Simulation summary

r²SCAN gives CaSO4 (space group P6222) a computed least direct gap of 6.56 eV.
r2SCAN+U gives Fe2AlO4 spinel (space group Fd-3m) an energy of formation of -2.2 eV/atom.
at 0 K, r2SCAN predicts that BaHgS$_{2}$ (space group Pmc2$_{1}$, No. 26) has a largest clamped Pockels coefficient r of 5.50 pm/V, a largest clamped n³r over the permittivity along the field of 5.12 pm/V and a clamped n³r in the best direction of 80.2 pm/V.
a photodiode's simulation (drift-diffusion, with HSE06's gap and AMSET on r2SCAN's bands) gives ternary skutterudite Rh$_{2}$Ge$_{3}$S$_{3}$ (space group R$\bar{3}$, No. 148) a saturation current density of 3587.7 A/cm².
r2SCAN+rVV10 predicts that Er6Ga2Al (space group Immm) (remark: 4f moments left out) has a net moment of 0.0 μB/atom.
r²SCAN gives Sr$_{4}$V$_{4}$O$_{11}$ (space group C2, No. 5) a shear modulus of 59 GPa and a Young's modulus of 148 GPa.
HSE06 predicts that Zn$_{3}$Hf$_{2}$O$_{7}$ (space group Cmc2$_{1}$, No. 36) (temperature: 300) has a lattice thermal conductivity along c at 300 K by the Boltzmann equation in HSE06 of 3.36 W/(m K).
HSE06 predicts that ZrTe$_{4}$ (space group P4/mcc, No. 124) has a density of 6.28 g/cm³ and an energy above competing phases of 25 meV/atom.
r2SCAN+rVV10 predicts that CdI2-type SiS$_{2}$ (space group P$\bar{3}$m1, No. 164) has a density of 2.79 g/cm³, an energy above competing phases of 98 meV/atom and a cohesive energy of 4.31 eV/atom. When SiS2 (Ibam) is measured, the cohesive energy is 4.21 eV per atom (heats of formation). When SiS2 (orthorhombic, Ibam) is measured, the density is 2.02 g/cm³.
r2SCAN+rVV10 predicts that Tl2HgSnTe4 (space group I-42m) has a shear modulus of 15 GPa and a Young's modulus of 37 GPa.
r2SCAN+rVV10 gives ZnAl$_{2}$Se$_{2}$S$_{2}$ (space group C2, No. 5) a net moment of 0.0 μB/atom.
HSEsol predicts that dmitryivanovite (CaAl$_{2}$O$_{4}$) has an energy of formation of -3.2 eV/atom. In experiments on it, the formation enthalpy is -2323 kJ/mol (298 K).
r2SCAN+rVV10 gives Ru$_{5}$Rh$_{4}$ (space group R$\bar{3}$m, No. 166) a volume of 14 Å³/atom.
r²SCAN gives Co(C$_{6}$H$_{6}$O$_{2}$N$_{4}$S)$_{2}$(NO$_{3}$)$_{2}$($\bar{1}$11) surface (space group P$\bar{1}$, No. 2) (remark: perhaps lowered by a distortion) a surface energy of 0.1 J/m2.
r²SCAN predicts that Sc$_{5}$Sb$_{4}$S (space group I4/mmm, No. 139) has a ratio of the second-greatest to the greatest of the three principal plasma energies of 1, a share of sunlight that a flat surface absorbs of 57 %, a transmittance of daylight through a film 10 nm thick of 31 %, a plasmonic quality −ε1/ε2 at 633 nm of 0.00, a reflectance at 633 nm of 42 % and a contrast of the reflectance between polarisations at 633 nm of 0 points.
r2SCAN+rVV10 predicts that In$_{2}$O(PO$_{4}$) (space group P$\bar{1}$, No. 2) has a bulk modulus of 103 GPa.
r²SCAN gives Zn$_{2}$NBr (space group Pna2$_{1}$, No. 33) a density of 5.17 g/cm³, an energy above competing phases of -105 meV/atom and a cohesive energy of 2.78 eV/atom.
r²SCAN predicts that AgZnGaSe$_{3}$(112) surface (space group Cm, No. 8) has a surface energy of 0.4 J/m2.
r²SCAN predicts that Zr$_{2}$Co$_{2}$Zn (space group Immm, No. 71) has a volume of 16 Å³/atom.
r²SCAN predicts that Sc4CP2 (space group Pbam) has a width of the hyperbolic range of photon energy of 0.00 eV, a chroma C* of 4, a lightness L* of 66, a redness a* of -4, a yellowness b* of 0.0 and a least plasma energy over polarisations of 1.80 eV.
r²SCAN predicts that Y$_{3}$Au$_{3}$Sb$_{4}$(111) surface (space group I$\bar{4}$3d, No. 220) (remark: may be polar) has a surface energy of 1.0 J/m2.
HSE06 predicts that BaAg$_{2}$SnS$_{4}$ (space group I222, No. 23) (remark: with a line 100% as strong at 354 cm⁻¹) has a frequency of the strongest infrared line in HSE06 of 171 cm⁻¹.
r²SCAN predicts that Cu$_{4}$Te$_{5}$Se (space group Pmmn, No. 59) has an energy of formation of 0.0 eV/atom.
DD-RSH-CAM with spin-orbit coupling gives wurtz-stannite Ag$_{2}$CdGeS$_{4}$ a computed excess of the least direct gap over the band gap by DD-RSH-CAM of 0.00 eV.
HSE06 predicts that Sr$_{3}$Al$_{2}$O$_{6}$ (space group P1, No. 1) has a net moment of 0.0 μB/atom.
r2SCAN+rVV10 gives SrInAs (space group Pnma, No. 62) a shear modulus of 24 GPa and a Young's modulus of 60 GPa.
HSE06 predicts that PbSi$_{3}$O$_{8}$ (space group P3$_{2}$21, No. 154) has a computed band gap of 4.0 eV.
HSE06 gives NaAs (space group P2$_{1}$2$_{1}$2$_{1}$, No. 19) a net moment of 0.0 μB/atom.
HSE06 gives chalcopyrite-type LiPN$_{2}$ an energy of formation of -0.9 eV/atom.
phonons alone in r2SCAN, at 300 K predicts that La$_{3}$AlBr$_{3}$ (space group Pm$\bar{3}$m, No. 221) has a mean free path of electrons at 300 K in r2SCAN, with any correction for spin-orbit coupling of 15.7 nm and a phonon-limited resistivity at 300 K in r2SCAN, with any correction for spin-orbit coupling of 31.46 μΩ cm.
r²SCAN gives Ag6RhF12 (space group R-3) a density of 5.88 g/cm³, an energy above competing phases of -14 meV/atom, a cohesive energy of 3.16 eV/atom and a states at Fermi level of 0.30 per eV per atom.
r²SCAN predicts that HoB$_{6}$(110) surface (space group Pm$\bar{3}$m, No. 221) has a work function of 3.9 eV. Experimentally, HoB6 (Pm-3m) has a work function of 3.42 eV (thermionic emission).